Formula & Space group & Theory & Remark & Formation energy referenced to the R$\bar{3}$m phases of Sr$_{4}$Te$_{3}$ and Sr$_{4}$Se$_{3}$ [meV per atom] \\
\hline
Sr$_{8}$Te$_{5}$Se & C2/m, no. 12 & HSE06 & doubtful: it includes the strain energy of another functional's geometry & 7.786 \\